HSE06 on r2SCAN geometries predicts that niobium-doped α-Ga₂O₃ (R-3c), 3.12% Ga-site substitution, 1.3×10²¹ cm⁻³ (periodically repeated neutral dopants, lattice constants fixed at the undoped r2SCAN values, no SOC) (remark: not checked against measurements) has an average energy of the spin-majority Nb d-derived level within the conduction band, referenced to the valence-band maximum of 6.37 eV, a bottom of the Nb d level in the majority-spin channel of the conduction band, relative to the valence band maximum of 6.34 eV, a top of the Nb d level in the majority-spin channel of the conduction band above the valence band maximum of 6.38 eV, an occupation of the Nb d level in the conduction band in the majority-spin channel of 0.0 % and a Nb-projected weight of the spin-majority Nb d states in the conduction band of 79 %.